* W_2 on low-temperature (α) cristobalite SiO₂(101), 4.9 Cl·nm⁻²: r²SCAN+rVV10 (remark: this method missed its lab check; reactions weren't searched for, so a lower one may exist) energy of the surface-bond-breaking configuration relative to the lowest-energy intact configuration -2.43 eV
* Mo_2 cluster adsorbed on a freestanding MoS₂ monolayer with a top-side S vacancy concentration of 1/16: r²SCAN+rVV10 (remark: this method missed its lab check; reactions weren't searched for, so a lower one may exist) energy of the surface-bond-breaking configuration relative to the lowest-energy intact configuration -0.56 eV
* a 5-atom Mo cluster on TiN(111), with a full layer of O in the places of the next N, and H on one O in three: r²SCAN+rVV10 (remark: an idealized termination; this method missed its lab check; reactions weren't searched for, so a lower one may exist) energy of the surface-bond-breaking configuration relative to the lowest-energy intact configuration -1.88 eV
* 6-atom Zn cluster on H-passivated Si(111) with one H per surface Si atom: r²SCAN+rVV10 (remark: this method missed its lab check; reactions weren't searched for, so a lower one may exist) energy of the surface-bond-breaking configuration relative to the lowest-energy intact configuration -1.01 eV